DFT results

Compound	Space group	Functional	Remark	Lowest optical phonon at the zone centre (negative if imaginary) [cm⁻¹]
Co2Ni2GeSi3	No. 42	PET-OMat-S (machine-learned potential)	doubtful: it relaxed to a cell whose proportions differ from the given one's by over 8%	-39.95
Hf2CSe	P63/mmc	DFT (PBEsol)	-	74.37